MgPtO$_3$ in R3c, rhombohedral; r2SCAN; highest phonon frequency ω$_{max}$: 679 1/cm; highest zone-centre LO frequency: 679 1/cm; phonon band centre: 406 1/cm; Debye temperature Θ$_D$ based on the mean phonon frequency ⟨ω⟩: 779 K; maximum phonon gap: 66 1/cm; zero-point vibrational energy (ZPVE): 75.6 meV per atom
Cu2MnTeO6 in R3; r²SCAN+U (remark: has imaginary modes; may be too low, without LO-TO splitting); highest phonon frequency ω$_{max}$: 643 1/cm